DFT results

Formula, Theory, DOS near EF (about ±0.4 eV) [states/eV per atom]
CsCl-type RuAl, OFR2, 0.755